Calculated properties

[optB88-vdW//rev-vdW-DF2] the reaction H2* → 2 H* on Mo(321) precovered with 3.6 N(CH3)2 per nm², 1.11 nm² cell (remark: the same calculation in rev-vdW-DF2 missed its lab check on clean surfaces' barriers): E_a,rev (from separately adsorbed products) = 1.39 eV, TS energy vs. gas-phase reactant = -0.23 eV, TS energy shift, covered minus clean surface, gas-referenced = 0.13 eV
[ωB97M-V//ωB97X-D3(BJ)] the product complex of the gas-phase ligand exchange Ta(CH3)2Br3 + Al(CH3)3 → Ta(CH3)3Br2 + Al(CH3)2Br, singlet (remark: not checked against measurements): enthalpy at 298 K with respect to the infinitely separated reactants = -76.6 kJ mol⁻¹